{"compound": "CaMn2Al9", "space_group": "P6/mmm", "method": "r²SCAN", "stiffness coefficient c11 [GPa]": 191, "stiffness coefficient c12 [GPa]": 36.0, "stiffness coefficient c13 [GPa]": 41.1, "stiffness coefficient c33 [GPa]": 102, "stiffness coefficient c44 [GPa]": 61.6}
{"compound": "Mn2ZrNbO8", "space_group": "Cmmm", "method": "r²SCAN+U", "formation energy [eV/atom]": -2.6}